First-principles data

| Formula | Symmetry | Theory | Formation energy [eV/atom] | experimental value |
|---|---|---|---|---|
| CoFe₃(PO₄)₄ | Pm | r²SCAN+U | -2.12 | - |
| Be4ZnSiC4 | P-4m2 | DFT (r2SCAN) | 0.24 | - |
| NaSn₆As₇ | R3̄ | DFT (r2SCAN) | -0.09 | - |
| ordered Mg₀.₂₅Cd₀.₇₅Sb | Pc | r²SCAN+rVV10 | -0.15 | - |
| HfSn₃O₈ | P2/m | DFT (r2SCAN) | -2.35 | - |
| InGaS2 | P63mc | r²SCAN+rVV10 | -0.70 | - |
| yttrium sesquisulfide | Pnma | HSE06+D3 | -2.47 | Y2S3 (P21/m): formation enthalpy = -1180 kJ/mol (298 K) |
| CoNiBe₂ | Fm3̄m | r²SCAN+rVV10 | -0.35 | - |
| hafnium tritelluride | P2₁/m | vdW-DF3-opt2 | -0.62 | - |
| La₃SbO₃ | Fmmm | DFT (r2SCAN) | -3.12 | - |
| CaDy16HfSe7S20 | Cm | DFT (r2SCAN) | -2.28 | - |
| cupric chloride | Pbca | DFT (r2SCAN) | -0.72 | CuCl2 (C2/m): formation enthalpy = -52.3 kcal/mol (298 K) |
| Fe₇Ru₂Si₉ | P3̄m1 | DFT (r2SCAN) | -0.33 | - |
| Cu2HgGeTe3S | Cm | r²SCAN+rVV10 | -0.17 | - |
| Y₇In₂CN₄ | P3̄m1 | DFT (r2SCAN) | -1.34 | - |
| ZnGaGeN3 | P21 | DFT (r2SCAN) | -0.44 | - |